First-principles data

1. Ba2Ga3Al4Si (#115): r2SCAN+D3(BJ) theoretical band gap 0.00 eV
2. Ca2In3 (Fdd2), (100) surface, 5.4 Å film: DFT (PBEsol) theoretical band gap 0.00 eV
3. ZrNbNi2Ge4 (P4mm): HSE06 hybrid DFT theoretical band gap 0.00 eV
4. CdTiTeO6(11-20) surface (#149), 7.7 Å film: HSEsol theoretical band gap 3.54 eV
5. Mg2C3(100) surface (#58), 13.2 Å film: DFT (PBEsol) theoretical band gap 1.21 eV
6. CsH2N (#11): PBEsol+D3(BJ) theoretical band gap 1.84 eV
7. URh2Ge2(100) surface (#129), 4.1 Å film: DFT (PBEsol) (remark: not the ground state) theoretical band gap 0.00 eV; vs measured: bulk URh2Ge2 (phase not stated): band gap 0 eV (a metal, no gap)
8. Ti4C2AsP(11-20) surface (#187), 6.3 Å film: v2-sregTM theoretical band gap 0.00 eV
9. Sr2AgAu5Ga8 (#107): DFT (PBEsol) theoretical band gap 0.00 eV
10. Ba2Li2HfS5 (#12): HSE06 hybrid DFT theoretical band gap 1.92 eV
11. Ca2Co5Ge4 (#12): DFT (PBEsol) theoretical band gap 0.00 eV
12. LaCrS3 (Pnma), (001) surface, 19.4 Å film: HISS theoretical band gap 1.23 eV
13. Rh4Co5(110) surface (#139), 10.8 Å film: HSE06 hybrid DFT theoretical band gap 0.00 eV
14. ZrTa2WC4(100) surface (#119), 4.5 Å film: r2SCAN+SOC theoretical band gap 0.00 eV
15. Sc3Hf3MnSe2 (#189): HSE06 hybrid DFT theoretical band gap 0.00 eV
16. K2IrCl2Br4(001) surface (#12), 5.8 Å film: DFT (PBEsol) theoretical band gap 0.00 eV
17. Nb2Ni (#140): OFR2 theoretical band gap 0.00 eV
18. VCrMnSi (#216): DFT-LDA theoretical band gap 0.00 eV
19. NbV2C2 (R-3m): HSE03 theoretical band gap 0.00 eV
20. CsKNH5 (#8): HSE06 hybrid DFT theoretical band gap 4.38 eV
21. LiInSe2 (R-3m), (10-10) surface, 11.2 Å film: OFR2 theoretical band gap 0.00 eV; vs measured: bulk LiInSe2 (Pna21): band gap 2.85 eV
22. TaPt2(110) surface (#139), 9.5 Å film: HSE03+SOC theoretical band gap 0.00 eV
23. Sn5BiSe6(010) surface (#12), 6.2 Å film: HSE06 hybrid DFT theoretical band gap 0.00 eV
24. KCN (Cc), (010) surface, 8.7 Å film: HSE12 theoretical band gap 6.97 eV